Simulation summary

orthorhombic yttrium hypocarbide (#63) was studied in DFT (PBEsol) (remark: without LO-TO splitting), where its highest zone-center phonon frequency equals 467 cm-1.
Within HISS, tetragonal AgPdSr$_2$ (#123) is found to have a volume of 29 Å³/atom.
Within HSE06 hybrid DFT, Ba2CuZn (R3m) is found to have a volume of 39 Å³/atom.
Zr3Ti2Cu (P4/mmm) was studied in r2SCAN meta-GGA, where its volume equals 19 Å³/atom.